Calculated properties

| Compound | Symmetry | Functional | K0 [GPa] |
|---|---|---|---|
| MgBeSi2As2P2 | C2 | DFT-PBEsol | 78 |
| TaHf2Ge6 | C222 | PET-OMAD-S (machine-learned potential) | 131 |
| PbSiGe16C2 | Pm | PET-MAD-S 1.6 (machine-learned potential) | 69 |
| ScIn2GaO6 | R3 | DFT-PBEsol | 180 |
| SiSbTe3 | R-3 | SevenNet-l3i5+D3(BJ) (machine-learned potential) | 29 |
| Hf3Ni2Si4 | C2/m | SevenNet-l3i5 (machine-learned potential) | 171 |
| Pb4SeS3 | Cmmm | SevenNet-0 (machine-learned potential) | 48 |
| Ru4CaGe6 | I-42m | MACE-MPA-0 (machine-learned potential) | 126 |
| ZnCu2Br4 | I-42m | DFT-PBEsol | 23 |
| Cd3Hg2Se3S2 | Cm | PET-MAD-S 1.6 (machine-learned potential) | 51 |
| Pd2Au2Zn | Fmmm | PET-OMAD-S (machine-learned potential) | 167 |
| NbTaIn2O8 | C2 | MACE-MPA-0 (machine-learned potential) | 154 |
| PtZn7 | Fm-3m | DFT-PBEsol | 123 |
| Al4In2P5As | P3m1 | PET-OMat-S (machine-learned potential) | 71 |
| zinc blende MnSe | - | DFT-PBEsol | 40 |
| Al3NiPt2Ti3 | P-62m | DFT-PBEsol | 164 |
| Bi2IrSc4 | I4/mcm | MACE-MPA-0 (machine-learned potential) | 46 |
| TiZrCu6Li2Te8 | F-43m | PET-MAD-S 1.6 (machine-learned potential) | 39 |
| MnFe4Ni15 | P4/mmm | DFT-PBEsol | 220 |
| Cr5Re | P-1 | PET-OMat-S (machine-learned potential) | 236 |
| InPtRhHf | I-4m2 | DFT-PBEsol | 193 |
| Al2BP2As | I-4m2 | PET-MAD-S 1.6+D3(BJ) (machine-learned potential) | 97 |
| CsRbKCdF5 | Imm2 | SevenNet-l3i5 (machine-learned potential) | 30 |
| InPS2Se2 | C2 | PET-MAD-S 1.6 (machine-learned potential) | 20 |